According to r²SCAN+rVV10, Cs18Br19 (P2/m) has an E_f of -2.00 eV atom⁻¹.